F1 Nb1 O2 (P3m1, No. 156) by r2SCAN, of the electrons alone → RI 1.954, Δn 0.434
Cs2 Ge1 Mg1 Se4 (I$\bar{4}$2m, No. 121) by r2SCAN+rVV10 → net spin moment 0.00 μ_B/atom